{"formula": "hexagonal MgPb₂", "sg": "P6̄m2", "case": "(112̄0) surface, film thickness 5.2 Å", "xc": "GGA-PBEsol", "mean density of states in a window of roughly ±0.2 eV centred on EF [states/eV per atom]": 0.425}
{"formula": "orthorhombic Ag₂In₂Te₃Se", "sg": "Fmm2", "xc": "GGA-PBEsol", "K0 [GPa]": 47}
{"formula": "rhombohedral K₄ZnAs₂", "sg": "R3̄m", "case": "Kᵢ[0] center, 28-atom host supercell, chemical potentials taken from the elemental phases", "xc": "SevenNet-l3i5 (machine-learned potential)", "formation enthalpy [eV]": -0.17}
{"formula": "Sn2SeS3", "case": "neutral S vacancy in a sheet, 36-atom cell", "xc": "GGA-PBEsol", "remark": "doubtful", "VBM depth below vacuum [eV]": 5.75}
{"formula": "trigonal InGa₅P₃As₃", "sg": "P31m", "xc": "r2SCAN meta-GGA", "mean atomic volume [Å^3/atom]": 22.3}
{"formula": "MoSeTe", "case": "sheet", "xc": "HSE06 hybrid DFT", "remark": "doubtful", "electron affinity [eV]": 3.97}
{"formula": "t-HfO₂", "case": "at a (001) biaxial strain of +1%", "xc": "GGA-PBE", "cell length a [Å]": 3.639, "cell parameter along the c axis [Å]": 5.201}
{"formula": "orthorhombic CoNiGeSi", "sg": "Pmc2₁", "case": "(010) surface, film thickness 17.3 Å", "xc": "GGA-PBEsol", "mean nearest-neighbor separation [Å]": 2.265, "slab thickness d between the centres of the outermost atoms [Å]": 16.16, "shortest interatomic distance d_min [Å]": 2.191}